Calculated properties

According to r2SCAN+U, La3CdFe4O12 (Pm) has a computed band gap of 0.00 eV.

According to r2SCAN+rVV10, SnTe5 (P2/m) has a mean Bader charge (Sn) of 0.67 e and a mean Bader charge (Te) of -0.13 e.